DFT results

compound & system & theory & remark & result \\
\hline
amorphous InGaZnO4 & In atom (bonded to 6 O; 3.95 Å from the defect) at an O vacancy holding one H (charge -1; as H on metal; the missing O was bonded to 1 In, 2 Ga and 1 Zn; nearest metals Ga at 2.0 Å, Zn at 2.0 Å, Ga at 2.2 Å, In at 2.4 Å and Zn at 3.3 Å) & HSE06 on r²SCAN geometries & such values missed their lab check, which had only other elements; a learned potential made the glass; it may ionize in a larger cell; metals trap two of the electrons, and in HSE06 such forms are almost never as stable as charge +1 & C_Q(¹¹⁵In) -180 MHz \\
a-In–Ga–Zn–O with cation ratio In:Ga:Zn = 4:2:3 & In atom (bonded to 4 O; to 5 O without the defect; 3.93 Å from the defect) at interstitial H (charge -1; as H on metal; nearest metals Zn at 1.7 Å, In at 2.0 Å, Zn at 2.4 Å, Ga at 3.2 Å and In at 3.2 Å) & r2SCAN & such values missed their lab check, which had only other elements; a learned potential made the glass; usually not the lowest form at this charge & C_Q(¹¹⁵In) 207 MHz; electric field gradient asymmetry parameter 0.63 \\
a-In–Ga–Zn–O with cation ratio In:Ga:Zn = 5:1:3 & In atom (bonded to 5 O; 3.78 Å from the defect) at an O vacancy (charge +2; the missing O was bonded to 3 In and 1 Zn; nearest metals In at 2.3 Å, In at 2.3 Å, Zn at 2.6 Å, In at 2.6 Å and In at 3.7 Å) & r2SCAN & such values missed their lab check, which had only other elements; a learned potential made the glass; the sign means little, as η is near 1 & C_Q(¹¹⁵In) 124 MHz; electric field gradient asymmetry parameter 0.93 \\
amorphous In2O3 & In atom (with a share of the trapped electrons; neighbours O at 2.12, 2.15, 2.28, 2.28 and 2.44 Å; nearest metal In at 3.09 Å; 2.09 Å from the defect) at an O vacancy (charge 0; the missing O was bonded to 3 In; nearest metals In at 1.7 Å, In at 2.1 Å, In at 2.3 Å, In at 3.3 Å and In at 4.0 Å) & r2SCAN & such values missed their lab check, which had only other elements; a learned potential made the glass; the structure isn't a minimum in HSE06; it may ionize in a larger cell & C_Q(¹¹⁵In) -272 MHz; electric field gradient asymmetry parameter 0.84 \\